Crystal & Space group & observed & Functional & Result \\
\hline
Mg2SiO4 (dimagnesium silicate) & I4/mmm & Mg2SiO4 (orthorhombic, Pnma): density = 3.21 g/cm³ (298 K) & GGA-PBE & lattice constant a 3.501 Å; lattice constant c 10.73 Å; density 3.554 g/cm³; mean distance to the nearest neighbour 1.822 Å \\
Dy3NiGe2 & Pnma & - & GGA-PBE & lattice constant a 11.38 Å; lattice constant b 4.163 Å; lattice constant c 11.31 Å \\
CdMnS2 & Cm & - & GGA-PBE & lattice constant a 6.968 Å; lattice constant b 4.075 Å; lattice constant c 7.039 Å; density 4.075 g/cm³; mean distance to the nearest neighbour 2.437 Å; β of the conventional cell 109.3 ° \\
CdIn2SiO6 & P-6m2 & - & PBE+D3(BJ) & lattice constant a 3.472 Å; lattice constant c 12.33 Å; density 6.012 g/cm³; mean distance to the nearest neighbour 1.945 Å \\